| Crystal | Space group | Case | Functional | Remark | Result |
|---|---|---|---|---|---|
| interstitial H near the β-Ga2O3(-201)/a-SiO2 interface | - | 5.2 Å into the β-Ga2O3 from interface 1, bonded to 1 O at charge +1, bonded to 1 Ga at charge -1 | HSE06 | one site in one model; the H stays a proton, with its electrons on the stack's own atoms | net spin moment of the cell at charge 0 1 μ_B; closest-neighbor bond length of the H atom, to O, charge state 0 1.002 Å; partial charge of the hydrogen atom from intrinsic atomic orbitals, charge state 0 0.32 e; largest Hirshfeld atomic magnetic moment, on Ga, in charge state 0 0.28 μ_B |
| GaN | - | complex formed by a fluorine substitutional on nitrogen and a fluorine substitutional on nitrogen, charge +1, spin 1/2, about C1 symmetry, nucleus: Ga with 3 N at 1.97 to 1.99 Å and 1 Ga at 2.51 Å, 3.13 Å from the atom with the most spin | HSE06 | this charge is never the stable one | N↑ − N↓ in the atom's Voronoi cell 0.050 electrons; integrated s spin density inside the atomic PAW sphere 0.004 electrons; Np↑ − Np↓ in the atom's PAW sphere 0.011 electrons; d-projected spin magnetization within the atom's PAW sphere 0.016 electrons |
| Si | - | interstitial platinum atom, spin state with total moment 1 μB for defect charge +1 and 0 μB for defect charge 0 | DD-r2SCAN | - | total mass-weighted distortion ΔQ (+1/0) 1.09 amu^½ Å; ΔR_max between charge states +1 and 0 0.08 Å |
| Sb monomer on Rh(100) | - | - | transition-state theory on r2SCAN+rVV10 | this method missed its lab check on barriers; the program warned about an electronic state | surface-diffusion hop rate per path, lowest-barrier direction, 25 °C 2.7e-06 s⁻¹; surface-diffusion hop rate per path, lowest-barrier direction, 100 °C 0.011 s⁻¹; surface-diffusion hop rate per path, lowest-barrier direction, 250 °C 150 s⁻¹; surface-diffusion hop rate per path, lowest-barrier direction, 400 °C 29000 s⁻¹ |
| fluorinated monoclinic HfO2(001), with 7.6 bridging F per nm² | - | surface Hf atom (bonded to 4 O and 2 F, and to O of the adsorbate; 1.1 Å below the adsorbate-free surface's top heavy atom) beside intact adsorbed CO2, coverage 0.95 per nm² | HSE06 ΔSCF on r2SCAN+rVV10 geometries | its lab check passed, but had no case like this; one of several forms of this termination; the surface is metastable, as it has a lower form; less sure for a transition metal in a compound | Hf 4f7/2 binding energy shift relative to the substrate peak 0.24 eV |
| 4H-SiC | - | complex formed by a carbon interstitial and a carbon interstitial, spin state with total moment 1 μB for defect charge +1 and 0 μB for defect charge 0 | r2SCAN | such barriers missed their lab check, and real ones can be far lower | classical thermal barrier for electron capture from the 1D configuration-coordinate model, starting charge state +1 1.51 eV; Marcus barrier for electron capture in charge state +1 1.71 eV; Marcus barrier height for hole trapping at the defect with charge 0 0.01 eV |
| InAl3As4 | P-43m | interstitial Zn, an ordered alloy, with the pure elements as reservoirs | HSE06 | a lower state may be missing; not checked against measurements | formation energy with the Fermi level at midgap 2.02 eV; stable charge state q at midgap EF 2 e; defect formation energy of the +2 charge state for EF at the valence band edge -0.13 eV; defect formation energy of the 0 charge state for EF at the valence band edge 2.59 eV |
| aqueous species Ce(NO3)(OH)(H2O)6²⁺ | - | distorted capped square antiprismatic, singlet, ligand bound by 2 O; ligand, in any protonation state: nitrate | ωB97M-V/SMD//B3LYP-D4 with no outer waters | - | Ce IAO atomic charge 1.41 e; IAO-derived net charge of bound NO3 -0.57 e; mean net charge per inner-sphere water molecule in the intrinsic atomic orbital basis 0.22 e; IAO charge on the hydroxide ligand -0.13 e; partial charge on the most positive H atom from intrinsic atomic orbital analysis 0.438 e |
| H2(ads) on Br-precovered Mo(321) with an Br areal density of 7.2 × 10^14 cm⁻² | - | A = 1.11 nm² | optB88-vdW//rev-vdW-DF2 | the same calculation in rev-vdW-DF2 missed its lab check on clean surfaces | surface binding energy of the adsorbate, Eb (negative if bound) -0.18 eV |
| amorphous oxide with a metal composition of In:Ga:Zn = 10:1:1 | - | random O atom, pristine structure | r2SCAN with a full core hole | such values missed their lab check; a learned potential made the glass | site-averaged O K-edge XANES onset energy (14 sites with 3 In nearest neighbors, 0.25 Mb cross-section criterion, 1 eV broadening, energy scale aligned with the measured ZnO peak) 531.18 eV; O K-edge absorption onset averaged over the 7 sites bonded to 3 In and 1 Ga (0.25 Mb threshold, 1 eV broadening, calibrated to the measured ZnO peak) 531.95 eV; O K-edge absorption onset averaged over the 6 sites bonded to 3 In and 1 Zn (0.25 Mb threshold, 1 eV broadening, calibrated to the measured ZnO peak) 531.63 eV; site-averaged O K-edge XANES onset energy (19 sites with 4 In nearest neighbors, 0.25 Mb cross-section criterion, 1 eV broadening, energy scale aligned with the measured ZnO peak) 531.52 eV; O K-edge XAS centroid (528–548 eV, 1 eV broadening, calibrated to the measured ZnO peak, averaged over 56 sites) 538.31 eV; normalized first moment of the O K-edge XAS over 528–548 eV (1 eV broadening, energy axis aligned to the experimental ZnO peak, lowest of 56 sites) 537.80 eV |
| the aqueous cleavage of the Sn-O bond of Sn(OH)3-OIn(OH)2(H2O) (a cluster model of an oxide of In, Ga, Zn or Sn, such as IGZO or ITO) by HF with H3O⁺ | - | 3 further explicit waters, etchant at 1 mol/L, its parts already together, a path on which the metal first binds the new group | ωB97M-V/C-PCM//B3LYP-D4 | this method missed its lab check; the metal has fewer neighbors than in many solids, so may react far more easily than its film; the metal may hold too few waters; ωB97M-V's barriers on metals are below measured ones; forms with a further bridge, which can be much lower, were left out | activation free energy at 25 °C (largest rise from the reactants or any earlier minimum) 52.9 kJ mol⁻¹; per-bond log10 TST rate (rate in s⁻¹) for 1 M preassociated etchant at T = 25 °C 3.5 |
| NbSi2 | P6222 | Bi migration by the vacancy mechanism, on Si's site, paired with a vacancy of Si | RPBE on r2SCAN geometries | not checked against measurements; activation energies built on it missed their lab check | migration barrier Em (∥ [001]) 1.27 eV; upper bound on the migration barrier for three-dimensional diffusion 1.41 eV; highest transition-state energy among the impurity hops, referenced to the ground-state impurity–vacancy complex 0.46 eV |
| monoclinic ZrO2 | P21/c | Mn on Zr's site, charge -1, spin 2, about C1 symmetry, nucleus: O with 1 Mn at 1.93 Å and 2 Zr at 2.06 Å, 1.93 Å from the atom with the most spin | HSE06 | - | Np↑ − Np↓ in the atom's PAW sphere -0.029 electrons |
| (2×1)-reconstructed Ge(100) surface with each dimer atom capped by one H | - | surface Ge atom (bonded to 3 O of the adsorbate; 2.4 Å above the adsorbate-free surface's top heavy atom) beside reacted RuO4 (split into GeHO3Ru (with GeH from the slab, on Ge) and O (on Ge)), 0.78 nm⁻² coverage | r2SCAN ΔSCF on r2SCAN+rVV10 geometries | its lab check passed, but had no case like this; a 3p hole stands in for the 3d one; other products may be lower | Ge 3d5/2 core-level binding energy (CLBE, from the surface's pre-adsorption vacuum level, aligned to one measured peak) 34.55 eV; Ge 3d5/2 binding energy shift relative to the substrate peak 0.90 eV; initial-state Ge 3d5/2 chemical shift referenced to the substrate signal -0.33 eV; Ge 3d5/2 final-state shift vs. the substrate line 1.23 eV |
| bare RuAl(110) surface | - | ordered monolayer of the thiol C6H5F9S (R-SH → RS* + ½ H2, R = 1H,1H,2H,2H-perfluorohexyl) | optB88-vdW on rev-vdW-DF2 geometries | not checked against measurements; r2SCAN+rVV10's magnetism here may be an artefact; a small difference, which magnifies errors | differential reaction energy per molecule from 2.28 to 2.66 molecules/nm² (negative = favorable) -3.4 eV; differential reaction energy per molecule from 2.66 to 3.19 molecules/nm² (negative = favorable) -3.1 eV |
| amorphous In-Ga oxide (In:Ga = 1:5) | - | Ga atom (with a share of the trapped electrons; neighbours O at 1.87, 1.89 and 1.91 Å; nearest metal In at 2.74 Å; 1.62 Å from the defect) at an O vacancy (charge 0; the missing O was bonded to 1 In and 2 Ga; nearest metals Ga at 1.6 Å, Ga at 2.1 Å, In at 2.2 Å, Ga at 3.0 Å and Ga at 3.3 Å) | r2SCAN | not checked against measurements; a learned potential made the glass; with the core hole its sign may differ | Ga 1s binding energy shift without final-state effects, relative to the Ga average in the defect-free film 0.27 eV; Ga 1s BE shift (initial state only, same atom, defective minus pristine) 0.16 eV |
| F diffusion along the Σ9 (221)[1-10] symmetric tilt grain boundary in bcc W | - | - | r2SCAN | this method missed its lab check; may depend on the cell's width | energy of the F–vacancy pair on the W lattice sites above the F ground-state configuration there 0.55 eV; E(F_i) − E(most stable F state there) 0.26 eV |
| Sb2Te3 | R-3m | tetradymite structure, [2-1-10] tension, transverse and shear stresses relaxed | r2SCAN+rVV10 | not checked against measurements; approximate; only a few wavevectors were tested | Cauchy stress at the first lattice instability (soft-phonon type) 2.57 GPa; tensile engineering strain at first instability 5.2 % |
| aqueous [Ge(C6H5O)(OH)4]⁻ | - | trigonal bipyramidal, singlet, ligand bound by 1 phenolic O; ligand, in any protonation state: phenolate | B3LYP-D4/C-PCM with 12 explicit outer waters | - | mean Ge–O bond length to the ligand's phenol group 1.973 Å; ⟨r(Ge–OOH)⟩ 1.827 Å; total number of HBs donated to the outer solvating waters 3; no. of H-bonds accepted from outer H₂O 7 |
| amorphous In-Ga-Zn oxide (In:Ga:Zn = 1:1:4) | - | O atom (bonded to 1 In and 3 Zn; 3.06 Å from the defect) at an O vacancy with one H 4.2 Å away (charge -1; as H on metal; the missing O was bonded to 4 Zn; the metals nearest to the vacant site are Zn at 1.5 Å, Zn at 1.7 Å, In at 2.1 Å, Zn at 2.7 Å and Zn at 3.3 Å) | r2SCAN | such values missed their lab check; a learned potential made the glass; it may ionize in a larger cell; metals trap two of the electrons, and in HSE06 such forms are almost never as stable as charge +1 | oxygen-17 quadrupolar coupling C_Q 2.88 MHz; electric field gradient asymmetry parameter 0.45 |
| amorphous oxide with a metal composition of In:Ga:Zn = 1:4:1 | - | O atom (of those within 4 Å) whose 1s level changes most at an O vacancy holding one H (charge -1; with two electrons trapped on metals) | HSE06 ΔSCF on r2SCAN geometries | not checked against measurements; a learned potential made the glass; some sites may ionize in a larger cell; some sites include a lasting rearrangement of the glass; most sites are probably less stable than at charge +1 | dispersion (1 s.d.) of oxygen 1s core-level shifts among 26 sites 0.53 eV |
| pre-reactive complex for gas-phase ligand exchange between TaBr5 and SiH(CH3)3 to form TaHBr4 and SiBr(CH3)3 | - | singlet state | PBE0-D3(BJ)//ωB97X-D3(BJ) | not checked against measurements | enthalpy change from the free reactants at 298 K -54.4 kJ mol⁻¹ |
| amorphous Ga-Zn mixed oxide with a molar Ga-to-Zn ratio of 5:1 | - | Ga atom (bonded to 4 O; 2.74 Å from the defect) at interstitial H (charge -1; as H on metal; nearest metals Ga at 1.5 Å, Zn at 2.2 Å, Ga at 2.7 Å, Ga at 3.0 Å and Ga at 3.3 Å) | HSE06 on r2SCAN geometries | such values missed their lab check; a learned potential made the glass; usually not the lowest form at this charge; includes a lasting rearrangement of the glass | NQCC C_Q for Ga-71 6.4 MHz |
| interstitial carbon close to the interface of Al2O3 with the (0001) face of 4H-SiC | - | 5.4 Å into the 4H-SiC from interface 2 (4H-SiC C face (000-1) against Al2O3), q=+2 bonding 1 C + 2 Si, q=-2 bonding 4 Si | HSE06 | one site in one model; its depth differs with its charge; this method missed its lab check; includes rebonding | fixed-geometry +2 → +1 level above the valence-band edge of 4H-SiC 1.72 eV; E_relax after vertical transition (+2 → +1) 0.88 eV; fixed-geometry +1 → +2 level above the valence-band edge of 4H-SiC 0.32 eV; E_relax after vertical transition (+1 → +2) 0.51 eV; mass-weighted distortion ΔQ (+2/+1) 15.0 amu^½ Å |